1. Li2 Mg1 N2 Zn1 (space group R3m), (112̄0)-oriented surface, film thickness 6.9 Å: DFT-HSE06 surface energy 1.22 J m⁻²
2. lithium borocarbide (space group P63/mmc), Zn on the B site, site fraction 1/18: DFT-r2SCAN computed E_LUMO − E_HOMO 0.000 eV
3. C1 Y5 (space group R3̄m): DFT-PBEsol N(E) within ~0.4 eV of EF 1.167 states/eV per atom
4. Ca3 Ge4 Pt2 Rh2 (space group C2/m): DFT-PBEsol N(E) within ~0.4 eV of EF 0.409 states/eV per atom
5. ScZnGa5 (space group P4/mmm), neutral Ga vacancy (12-fold site), 28-atom cell, from the pure elements: DFT-r2SCAN defect formation enthalpy ΔHf 0.22 eV
6. Al3 Co1 Ti4 (space group Cm), (010)-oriented surface, film thickness 6.0 Å: DFT-r2SCAN N(E) within ~0.2 eV of EF 0.903 states/eV per atom
7. Ba1 Mg3 (space group P6₃/mmc): PET-MAD-S 1.6 (machine-learned potential) volume 34.2 Å³/atom
8. Cu1 Mg1 Ni1 Y1 (space group F4̄3m): SevenNet-l3i5 (machine-learned potential) incompressibility 77 GPa
9. Mg1 Rh2 Si1 (space group Cmcm), (001)-oriented surface, film thickness 10.5 Å: WC N(E) within ~0.2 eV of EF 0.455 states/eV per atom
10. Ca1 Li1 Sn1 (space group P6̄m2): DFT-HSE06 N(E) within ~0.2 eV of EF 0.281 states/eV per atom
11. As1 Bi1 Sr1 (space group Cmcm): MACE-MPA-0 (machine-learned potential) lowest q = 0 optical phonon frequency ν_opt (minus sign if imaginary) 22.79 1/cm
12. Mo1 S1 Se3 W1 (space group Pm), 2D sheet, 2-layer: DFT (LDA) (remark: doubtful) electron affinity 4.58 eV
13. BaYAgS2Se (space group Cmcm), Sb substituting for Se, 1 in 6: BLYP (remark: doubtful: it includes the strain energy of another functional's geometry) substitution energy 2.64 eV
14. F8 Ni2 Pt1 (space group C2/m), (001)-oriented surface, film thickness 12.5 Å: r²SCAN+rVV10 (remark: not the ground state) maximum local spin moment 1.742 μ_B
15. La2Rh4AuAs3 (space group P-4m2), neutral As vacancy (4-fold site), 30-atom cell: DFT-r2SCAN N(E) within ~0.4 eV of EF 0.614 states/eV per atom
16. C2 N2 Nb1 Zr3 (space group P6̄m2), (112̄0)-oriented surface, film thickness 4.8 Å: DFT-r2SCAN surface energy 2.97 J m⁻²
17. niobium nitride (space group P6̄2m), neutral V_N, in the nitrogen-rich limit, using a cell of 36 atoms: DFT (LDA) (remark: doubtful: it includes the strain energy of another functional's geometry) defect formation enthalpy ΔHf 4.09 eV
18. Ag4 Al1 Ga3 Se8 (space group P1): PET-OMAD-S (machine-learned potential) volume 24.3 Å³/atom
19. F8 Si1 Zn2 (space group C2/m): PET-MAD-S 1.6+D3(BJ) (machine-learned potential) incompressibility 82 GPa
20. Au7 Sb3 (space group P1̄), neutral V_Au (site 1 of 4), 30-atom supercell: DFT-PBEsol N(E) within ~0.4 eV of EF 0.388 states/eV per atom
21. NdAsO4 (space group I41/a), (001) surface, 5.7 Å film: SCAN+rVV10 magnetic moment per atom 0.50 μ_B/atom
22. Co1 N2 Sr1 (space group Cmce): PET-OMat-S (machine-learned potential) arithmetic mean of the Voigt and Reuss shear moduli 25.09 GPa, modulus of elasticity (Hill average) 68.66 GPa, maximum phonon frequency at Γ (simulation cell) 803.4 1/cm, Poisson's ratio νH in the Hill approximation 0.368, longitudinal acoustic velocity (polycrystalline average) 4.846 km s⁻¹, transverse sound velocity vt of the polycrystalline aggregate 2.211 km s⁻¹
23. In2TeS4 (space group I4/m), (100) surface, 14.5 Å film: PET-OMat-S (machine-learned potential) surface energy 0.18 J m⁻²
24. Fe1 Ti2 V3 (space group R3̄m): optB88-vdW N(E) within ~0.4 eV of EF 1.089 states/eV per atom
25. Ca5 Ga1 Zn4 (space group P4/mmm), (101)-oriented surface, film thickness 7.1 Å: DFT-r2SCAN N(E) within ~0.2 eV of EF 0.735 states/eV per atom
26. Al4 Cu1 Ni2 (space group Amm2): PET-OMat-S (machine-learned potential) (remark: without LO-TO splitting) maximum zone-center phonon frequency (no LO-TO splitting) 335 1/cm
27. ordered KI₀.₅Cl₀.₅ (space group P4/mmm): DFT-PBEsol incompressibility 15 GPa
28. Ir7 Ru1 (space group Fm3̄m): DFT-r2SCAN lattice parameter a 7.671 angstrom
29. Bi1 Ca1 (space group P4/mmm): BEEF-vdW volume 32.2 Å³/atom
30. Cu4 Mg1 Ni2 Sc5 (space group Cm): DFT-r2SCAN N(E) within ~0.4 eV of EF 0.635 states/eV per atom, MgSc₅Cu₆–MgSc₅Ni₆ mixing energy (Immm endmembers as reference) 1.823 meV atom⁻¹
31. germania (space group C2/m), (001)-oriented surface, film thickness 10.6 Å: AM05 IP 8.14 eV
32. PdGa (space group P213), (001) surface, 7.3 Å film: DFT-HSE06 N(E) within ~0.2 eV of EF 0.266 states/eV per atom